1. orthorhombic TlInF2 (space group #74): r2SCAN+rVV10 mean interatomic distance between indium and its 5 nearest neighbouring atoms 2.541 angstrom